First-principles data

In$_8$NiLa$_2$ (No. 123) was studied in PBE, where its largest spin moment on one atom equals 0.000 μB.
Within PBE+U, Cs5Fe2MnO6 (I-42d) is found to have a largest spin moment on one atom of 4.320 μB.